First-principles data

Compound	Space group	Theory	ε∞
TiZnGd2O6	P21/c	HSE06, on the structure from r2SCAN	4.63